[r2SCAN molecular dynamics] α-cristobalite SiO2(101) with 4.9 single silanols per nm², after adding 4.9 HCl per nm², one impact of a neutral 25 eV Ar atom, normal incidence, aimed 0.1 Å from the highest Si atom, on a line passing 1.42 Å from Cl 2.3 Å above the top and 0.07 Å from H 0.8 Å above the top, slab at 0 K (remark: the total energy wasn't well conserved; one trajectory, not a mean): residual kinetic energy of the retained atoms when the run ends at 506 fs = 2.76 eV, final ΔE_pot (t = 506 fs) = 3.73 eV, accumulated damping loss E_damp to the surrounding solid at the last time step (t = 506 fs) = 13.74 eV